Simulation summary

| Compound | Space group | Functional | Elastic Debye temperature [K] | measured |
|---|---|---|---|---|
| Zn<sub>4</sub>S<sub>2</sub>SeTe | I-4 | LDA | 301.1 | - |
| CaGeSe<sub>2</sub> | Pm | PBEsol | 261.1 | - |
| CsNaY2Se4 | P-6m2 | PBEsol | 229.1 | - |
| SrPtWO<sub>6</sub> | P312 | PBEsol | 316.8 | - |
| RuPdZn<sub>2</sub> | P4/mmm | PBEsol | 360.3 | - |
| zircon-type ScVO4 | I41/amd | PET-OMAD-S (machine-learned potential) | 501.4 | - |
| TiNb<sub>3</sub> | Fm-3m | PBEsol | 233.6 | Ti0.25Nb0.75 (alloy, Im-3m): Debye temperature 254 K (calorimetric, low-temperature specific heat) |
| CaCdAsH | P6<sub>3</sub>mc | PBEsol+D3(BJ)-ATM | 335.7 | - |